elementary step CCHCHCHCC* → CCHCHCHC* + C* on Al3Sc(111) with mixed Al/Sc termination / harmonic transition-state theory on optB88-vdW//rev-vdW-DF2 (remark: the same calculation in rev-vdW-DF2 missed its lab check on barriers) / log10 k_fwd (s⁻¹) at 200 °C 6.8 / log10 k_fwd (s⁻¹) at 300 °C 7.8 / log10 k_fwd (s⁻¹) at 400 °C 8.5
amorphous In-Ga-Zn-O (In:Ga:Zn = 1:2:1), In atom (neighbours O at 2.10, 2.16, 2.16, 2.16, 2.27 and 2.28 Å; nearest metal Ga at 3.26 Å; 5.2 Å from the defect) at an O vacancy (charge +1; the missing O was bonded to 1 In and 2 Ga; nearest metals Ga at 1.7 Å, In at 2.0 Å, Ga at 2.4 Å, Zn at 2.7 Å and Ga at 3.6 Å) / LAK on r²SCAN geometries (remark: a learned potential made the glass; this form is never the stable one in HSE06) / s-orbital spin population in the atom's PAW sphere 0.002 electrons / α minus β p-electron population in the atom's PAW sphere 0.002 electrons / atomic d spin population ρ_d within the PAW radius 0.001 electrons
tetragonal TaP in I41md, unsupported 1.71-nm-thick nanosheet with (001) faces, made, 12-atomic-layer slab, asymmetrically terminated, topmost layer Ta, 300 K, J ∥ lower-σ in-plane <100> axis / RPBE on rescaled r²SCAN geometries (remark: not checked against measurements; functionals differ widely on its moments) / ballistic conductance per unit width G/W 7.57 G₀/nm / specific ballistic conductance G_b/A 0.341 ×10¹⁵ S/m² / ballistic conductance per area normalized to the bulk value 6.75 / electrical conductivity normalized to the bulk value for the same constant relaxation time 4.48 / ratio of majority-spin to total ballistic conductance 53 %
amorphous In-Ga oxide (In:Ga = 2:1), O atom (bonded to 4 In at 2.08 to 2.32 Å), defect-free, quenched sample 2 / r²SCAN (remark: such values missed their lab check; a learned potential made the glass) / C_Q (e²qQ/h) of ¹⁷O -2.12 MHz / quadrupolar asymmetry 0.65
gas-phase reaction InCpCl2 → InCpCl + Cl / PBE0-D3(BJ) / reactant In-Cl distance to the leaving group 2.329 angstrom / sum of Wiberg-Mayer bond orders to the leaving ligand 0.87 / relaxed stretching force constant of the bond being broken 202 N/m / Bader fragment charge of the leaving ligand before dissociation -0.59 e / electronic bond dissociation energy without fragment relaxation 373 kJ mol⁻¹
gaseous Nb(SH)2⁺, triplet, cation of: bis(sulfanyl)niobium / ωB97X-D3(BJ) / r(Nb-S) (center to ligand) 2.257 angstrom / S–Nb–S interatomic angle 105 deg
β-Si3N4(0001) with NH2 and NH coverages of 6.0 and 6.0 nm⁻², etch step (*N)2SiF2 + HCOOH(g) → (*N)SiF2(OCHO) + *NH (HCOOH breaking the Si-N back bond; once the site has reacted with 1 HF; the site also has a dative bond to *NH2), in-plane cell area of 1.50 nm² / HSE06-D3(BJ)//r²SCAN+rVV10 with a ωB97M-V cluster correction (remark: r2SCAN+rVV10 missed its lab check on barriers) / energy barrier from the adsorbed reactants to the transition state 3.27 eV / transition-state energy minus the sum of the isolated reactant energies 2.48 eV
tetragonal Pt2Si in I4/mmm, exchange of a host Si atom with a neighboring Si vacancy, 3.95 Å hop along (-1, 0, 0) in fractional coordinates / PBEsol + a wind-force scattering model (remark: the same calculation in r2SCAN missed its lab check; its sign is often wrong in transition metals; the jump passes through an intermediate minimum) / wind effective charge–resistivity product K for current along the hop direction (negative if the atom is pushed with the electrons) -78 μΩ·cm
Co at the Σ5 (310)[001] symmetric tilt grain boundary of Rh (fcc), solute in place of Rh, solute density per area 4.38 nm⁻² / PBEsol + Landauer transport (remark: the same calculation in r2SCAN missed its lab check on pure metals' clean boundaries; the solute changed the boundary's structure; the functionals differ widely on the added resistance; what a magnetic solute adds depends strongly on the functional; may not be converged) / specific resistance, ↑ spin channel only 1.04 fΩ m² / RA_↓ 0.995 fΩ m²
low-density a-InGaZnO4 (ρ = 4.75 g/cm³), O atom (bonded to 2 Ga and 1 Zn; 2.98 Å from the defect) at an O vacancy (charge 0; the missing O was bonded to 2 In and 1 Ga; nearest metals Ga at 1.4 Å, In at 1.7 Å, In at 2.3 Å, Ga at 3.3 Å and Zn at 3.8 Å) / r²SCAN (remark: not checked against measurements; a learned potential made the glass; with the core hole its sign may differ) / initial-state O 1s binding energy relative to the average for oxygen in the defect-free film 0.12 eV / defect-induced initial-state shift in the O 1s binding energy of the same atom -0.10 eV
hexagonal ZnO in P63mc, prism-plane stacking fault with (11-20) fault plane, one half-crystal displaced by 1/2[1-101] relative to the other / HSE06 on r²SCAN geometries (remark: not checked against measurements) / planar fault energy 496 mJ/m²
hydroxylated monoclinic HfO2(-111), with 2.3 terminal OH and 2.3 bridging OH per nm², band of the O-H stretch of hydrogen-bonded OH bonded to two Hf (the 2nd highest in wavenumber of 3 such; one mode per cell) at the reacting site after the step (O)2HfCl2* + H2O → (O)2HfCl(OH)* + HCl (earlier: HfCl4 binds at O-H and loses Cl as HCl, then the grafted group loses Cl as HCl to another O-H), 1.3 nm² cell / GGA-PBEsol (remark: such values missed their lab check in r2SCAN+rVV10; the product may have lower forms) / harm. freq. 2673 cm^-1